1. potassium uranate(001) slab [I4/mmm], 13.2 Å slab: PBEsol+SOC computed lowest direct bandgap 1.700 eV
2. YScIn$_{2}$N$_{4}$ (yttrium scandium indium nitride) [P4mm], (110) facet, 9.4 Å slab: HSE computed lowest direct bandgap 1.800 eV
3. RbY$_{2}$TlS$_{4}$ (rubidium yttrium thallium sulfide) [P-6m2], (11-20) facet, 6.0 Å slab: HISS computed lowest direct bandgap 3.147 eV
4. barium thioaluminate, slab model of the (100) surface, ≈8-Å-thick layer with the outermost S substituted by Se, indices in the ordered crystal's lattice basis: HISS computed lowest direct bandgap 4.603 eV
5. ordered In$_{0.5}$Ga$_{0.5}$Se$_{0.5}$Te$_{0.5}$ [P6$_{3}$mc], two-dimensional (2D) nanosheet, 2 layers thick: HISS+SOC computed lowest direct bandgap 2.022 eV
6. Cd$_{2}$HgTe$_{3}$ (cadmium mercury telluride) [Pmn2$_{1}$], (100) facet, 9.2 Å slab: r²SCAN computed lowest direct bandgap 1.460 eV
7. CaLa$_{2}$HfO$_{6}$ (calcium lanthanum hafnium oxide) [P2$_{1}$/c], (010) facet, 9.0 Å slab: HISS+SOC computed lowest direct bandgap 5.162 eV
8. RbInPo [Cmcm], (001) surface, 11.0 Å film: HSE computed lowest direct bandgap 1.123 eV
9. HgBa$_{2}$O$_{2}$Br$_{2}$(010) slab [C2/m], 4.2 Å slab: HISS+SOC computed lowest direct bandgap 5.507 eV
10. AlGeP [P3m1], (11-20) surface, 9.8 Å film: HSE computed lowest direct bandgap 0.957 eV
11. YScAl$_{2}$N$_{4}$ (yttrium scandium aluminum nitride) [R3m], (11-20) facet, 7.8 Å slab: r²SCAN+SOC computed lowest direct bandgap 1.422 eV
12. ordered Rb$_{0.5}$Li$_{0.5}$Br [Immm]: HISS computed lowest direct bandgap 5.902 eV
13. LaAuS$_{2}$ (lanthanum gold sulfide) [R-3m], (10-10) facet, 7.7 Å slab: BEEF-vdW (remark: doubtful: the gap is so narrow that the bands may be crossed or inverted) computed lowest direct bandgap 0.035 eV
14. Sn2GeSi [I-42d], (110) surface, 6.4 Å film, hydrogen-capped: GGA-PBEsol computed lowest direct bandgap 1.353 eV
15. ordered Mg$_{0.5}$Cd$_{0.5}$S$_{0.5}$Se$_{0.5}$ [Pmn2$_{1}$]: TASK computed lowest direct bandgap 3.150 eV
16. AlRbPH(11-20) slab [P6$_{3}$mc], 4.0 Å slab: HSE computed lowest direct bandgap 3.060 eV